| formula | system | method | remark | result |
|---|---|---|---|---|
| bare Cu(111) compared with bare amorphous HfO2 | initial uptake of tetrakis(tert-butoxo)hafnium with no inhibitor, partial pressure of the precursor: 10 Pa | transition-state theory on rev-vdW-DF2//r²SCAN+rVV10 (no better than guessing on published processes) | this method missed its lab check on sticking probabilities; first steps on ideal surfaces, not a film's selectivity; one patch of a glass that a learned potential made; the limits are for a further step that takes 1 s or no time; this approach missed its lab check on selectivity; uptake on bare HfO2 may be too high | lower bound on log10[r(Cu(111))/r(bare HfO2)] at 250 °C -7.8; lower bound on log10[r(Cu(111))/r(bare HfO2)] at 350 °C -9.7; maximum estimated log10 of the Cu(111) to bare HfO2 uptake-rate ratio at 250 °C -4.9; maximum estimated log10 of the Cu(111) to bare HfO2 uptake-rate ratio at 350 °C -5.4 |
| Si0.5Ge0.5(100) surface in which each Si–Ge dimer has OH on Si and H on Ge, with the OH alternating between the two sides of the row | reaction Ge-H* + Ru(tmm)(CO)3 → Ge-Ru(CO)3(tmm·H)* (Ru(tmm)(CO)3 = tricarbonyl(trimethylenemethane)ruthenium), simulation cell cross-section 1.22 nm² | optB88-vdW//r²SCAN+rVV10 | not checked against measurements; one random arrangement of the alloy | reaction energy from the separated reactants to the adsorbed products -1.11 eV |